DFT results

formula  space group  case  method  result
Ti2Rh2Co2ZnAl  P4mm  -  GGA-PBEsol  density of states within about 0.4 eV of the Fermi level 0.472 states/eV per atom; spin polarisation near the Fermi level 14.94 %; largest spin moment on one atom 0.491 μB; energy relative to the P-4m2 order -21.72 meV/atom
Hf4CO  Imma  -  AM05  density of states within about 0.4 eV of the Fermi level 0.589 states/eV per atom
PtMo2NbTe8  P2/m  -  LDA (VWN)  density of states within about 0.4 eV of the Fermi level 0.703 states/eV per atom
Hf4VS8Te2  P3m1  -  MVS  density of states within about 0.4 eV of the Fermi level 0.257 states/eV per atom; spin polarisation near the Fermi level 49.65 %; largest spin moment on one atom 1.546 μB
Cu6Co3TiZr2  Fmmm  -  GGA-PBEsol  density of states within about 0.4 eV of the Fermi level 0.389 states/eV per atom
CeAs5  P2_1/m  -  HISS  density of states within about 0.4 eV of the Fermi level 0.122 states/eV per atom; spin polarisation near the Fermi level 4.85 %; largest spin moment on one atom 0.982 μB
Ir2PtCoGe2Si6  Pm  (001)-plane biaxial strain: -1%  HISS+SOC  density of states within about 0.4 eV of the Fermi level 0.215 states/eV per atom
Al2B6P2Sb5As  Cm  -  MS-B86bl  density of states within about 0.4 eV of the Fermi level 0.095 states/eV per atom